| Crystal | Space group | Case | Functional | Remark | Result |
|---|---|---|---|---|---|
| θ-CuAl2 with Mo substituted on Al sites at the (101)[010] symmetric tilt grain boundary | - | 1 solute atom per 0.92 nm² | r²SCAN | not checked against measurements; a lower structure of the clean boundary exists | Rice-Wang ΔW_sep per solute, most favorable free-surface site on either side of the fracture (< 0 embrittling) 0.38 eV; solute-induced change in work of separation, with the solute at its most stable site on either fracture surface 0.07 J/m2; E_seg^FS (substitutional in bulk CuAl2 → lowest-energy site on either fracture surface, negative = bound) 0.10 eV |
| hafnium nitride | Fm-3m | random distribution of hafnium vacancies, c = 2.9/100 per lattice site, or 6% relative to Hf sites only, static ions, directional average | LDA + Kubo-Greenwood on PBEsol geometries | not checked against measurements | electrical resistivity in the T → 0 limit 15.3 μΩ·cm; concentration-normalised residual resistivity of the defects 5.3 μΩ cm per % of sites |
| N on O's site in a stack of monoclinic HfO2(010) between TiN(001) electrodes with 7.5 more O per nm² | - | N = 9.4×10¹³ cm⁻², 1.5 Å from the electrode's outermost plane at interface 1, site with 1 Hf and 1 Ti bonds | LAK | one site in one model; includes a wider rearrangement of the stack; only its sign was checked against measurements | change in electron barrier height, ΔΦ_B,n (positive = higher EWF) 0.05 eV |
| Al,Y-codoped polar orthorhombic (Pca2_1) Hf0.5Zr0.5O2 with Al on 6.25% and Y on 6.25% of the cation sites and compensating vacancies on 3.12% of the O sites | - | 0 GPa, Hf14Zr14Al2Y2O62 quasirandom supercell, single configuration, single domain, 1-axis on the long axis, 3-axis on the polarization vector as defined from cubic fluorite | LDA | not checked against measurements | second-order elastic constant C44 43 GPa; second-order elastic constant C55 54 GPa; second-order elastic constant C66 93 GPa |
| bulk SnO2 (P42/mnm) in which Mo substitutes for 4.17 mol% of the Sn (dopant density 1.1×10²¹ cm⁻³) | - | periodic dopants in the neutral charge state, lattice vectors of the r2SCAN-relaxed undoped host, spin-orbit effects omitted | r²SCAN | not checked against measurements; dopant states pin the Fermi level, so the carrier count is an estimate | mean energy of the second-lowest majority-spin Mo d level in the conduction band (above the valence band edge) 2.86 eV; bottom of the second-lowest majority-spin Mo d level in the conduction band (above the valence band edge) 2.85 eV; top of the second-lowest majority-spin Mo d level in the conduction band (above the valence band edge) 2.88 eV; filling of the second-lowest majority-spin Mo d level in the conduction band 0.0 %; share on Mo of the second-lowest majority-spin Mo d level in the conduction band 77 % |
| zinc oxide | - | zinc monovacancy, charge 0, spin 1, about Cs symmetry, nucleus: Zn with 4 O at 1.94 to 2.00 Å, 2.0 Å from the atom with the most spin, mean of 2 alike, the higher in isotropic coupling's size of 2 such | PBEsol on HSE06 geometries | - | quadrupole coupling constant of ⁶⁷Zn 11.2 MHz; Voronoi spin population of the atom 0.016 electrons |
| the gas-phase dissociative ionization e⁻ + SiH2(SiMe3) → SiH2 + SiMe3⁺ + 2 e⁻ | - | - | r²SCAN-D4//ωB97X-D3(BJ) | not checked against measurements | reaction threshold energy from thermochemistry at 0 K 9.05 eV |
| gas-phase reaction cyclo[C(CH2CH3)(SiH3)CHCHCHCH] → cyclo[C(SiH3)CHCHCHCH] + C2H5 | - | - | optB88-vdW//PBE0-D3(BJ) | - | reaction enthalpy Δ_rH at T = 298 K 281.8 kJ mol⁻¹ |
| melt-quenched amorphous InGaZnO4 (quench rate 3 K/ps) | - | Zn atom (neighbours O at 1.87, 1.92 and 2.01 Å; H at 1.65 Å; nearest metal Zn at 2.87 Å; 1.65 Å from the defect) at an O vacancy holding two H (charge 0; as two H on metals; the missing O was bonded to 2 In, 1 Ga and 1 Zn; nearest metals Ga at 1.7 Å, Zn at 2.0 Å, In at 2.2 Å, In at 2.6 Å and Zn at 3.3 Å) | HSE06 ΔSCF on r²SCAN geometries | not checked against measurements; a learned potential made the glass | Zn 2p core-level binding energy shift relative to the Zn average in the defect-free film 0.18 eV |
| amorphous SiO2 surface with an OH density of 4.1 nm⁻² | - | etch step (*O)3Si(OH) + FNO(g) → (*O)3SiF + OH(NO)(g) (FNO replacing OH), one Si at the site coordinated before the step to O at 1.59, 1.61, 1.64 and 1.65 Å, 1.45 nm² simulation cell | transition-state theory on ωB97M-V//r²SCAN+rVV10 with a CCSD(T) cluster correction | r2SCAN+rVV10 missed its lab check on barriers; a lower path may exist; one patch of a glass that a learned potential made; one site of one small amorphous model; the saddle may be that of another motion; the surface is metastable, as it has a lower form | log10 of the rate per vacant site in s⁻¹ for barrier crossing from the gas phase, 1 Torr and 25 °C -4.5; log10 of the rate per vacant site in s⁻¹ for barrier crossing from the gas phase, 1 Torr and 250 °C -2.4; log10 of the rate per vacant site in s⁻¹ for barrier crossing from the gas phase, 1 Torr and 600 °C -1.1; log10 of the first-order rate constant in s⁻¹ for reaction of the adsorbed reactant at 25 °C -0.2; log10 of the first-order rate constant in s⁻¹ for reaction of the adsorbed reactant at 250 °C 4.7; log10 of the first-order rate constant in s⁻¹ for reaction of the adsorbed reactant at 600 °C 7.4 |
| bare Ru(0001) | - | reaction C5H9O2* → C5H9O* + O* at a full inhibitor layer of pivalic acid (bound by tBuCOOH → C5H9O2* + ½ H2; 3.8 per nm²), 1.57 nm² cell | rev-vdW-DF2//r²SCAN+rVV10 | r2SCAN+rVV10 missed its lab check on layers' densities and losses | activation barrier 0.88 eV |
| η2-CuAl | - | monocrystalline with (010) top facet, current flow along [001], zero surface specularity | r²SCAN + a Boltzmann size-effect model | not checked against measurements; its bulk resistivity comes from a calculation that missed its lab check | resistivity at 295 K for a film thickness of 5 nm 10.8 μΩ·cm; resistivity at 295 K for a film thickness of 10 nm 8.18 μΩ·cm; resistivity at 295 K for a film thickness of 20 nm 6.52 μΩ·cm |